Simulation summary

Compound & System & Functional & Remark & Energetically favored charge state across the whole 4H-SiC bandgap [e] \\
\hline
near-interface C dangling bond (three C–Si back bonds) in polar-face 4H-SiC/SiO$_{2}$ after Cl addition & 0.9 Å into the 4H-SiC from its (000$\bar{1}$) carbon-face interface with SiO$_{2}$ (interface 2) & HSE06 & one site in one model; shallow levels aren't counted; a lower structure may be missing & 0.00 \\